DFT results

Crystal & Symmetry & System & Method & Result & expt. \\
\hline
CuO & P-1 & - & r²SCAN+U+rVV10 & density ρ 6.74 g/cm3 & CuO (C2/c): density 6.45 g/cm³ (298 K) \\
trigonal Bi$_{3}$Au$_{2}$La$_{5}$Sb$_{2}$ & P-3m1, no. 164 & - & r²SCAN+D4 & mean atomic volume 31 Å^3/atom & - \\
rhombohedral InSCl & R3m, no. 160 & - & r²SCAN+rVV10 & mean atomic volume 25 Å^3/atom & - \\
triclinic Sn$_{2}$MoBa$_{12}$SbP$_{12}$ & P1, no. 1 & - & r²SCAN+rVV10 & mean atomic volume 31 Å^3/atom & - \\
orthorhombic Ti$_{2}$ZrBa$_{3}$N$_{6}$ & Pmmn, no. 59 & - & r²SCAN & heat of formation -1.5 eV per atom & - \\
monoclinic B$_{37}$N$_{35}$(310) slab & Cm, no. 8 & - & r²SCAN & surface energy σ 3.3 J/m² & - \\
NaAcTe2 & R-3m & neutral Te vacancy, Te-rich & r²SCAN+rVV10 & energy of formation 4.5 eV & - \\
CuZnTi4N3 & P3m1 & - & r²SCAN & net magnetic moment μ 0.0 Bohr magnetons per atom & - \\
tetragonal GaPt$_{8}$Ti$_{8}$Ge$_{4}$Si$_{3}$ & I-4m2, no. 119 & - & r²SCAN & density ρ 9.55 g/cm3; signed distance to the hull of all other phases (positive above) 20 meV per atom; E$_{coh}$ 5.78 eV per atom; total density of states (TDOS) at E$_{F}$ 0.47 per eV per atom & - \\
rhombohedral YbBaS$_{2}$ & R-3m, no. 166 & - & r²SCAN+rVV10 & density ρ 5.91 g/cm3; signed distance to the hull of all other phases (positive above) 57 meV per atom; E$_{coh}$ 5.08 eV per atom & - \\
BaCa5YBi2AlO6 & Cmcm & - & r²SCAN & bulk modulus 50 GPa & - \\
scheelite hafnium germanate & - & - & G0W0 from r²SCAN & lowest direct E$_{g}$^QP (G0W0 from r2SCAN) 6.97 eV; offset of the smallest direct gap above the band gap in G0W0 starting from r2SCAN 0.11 eV & - \\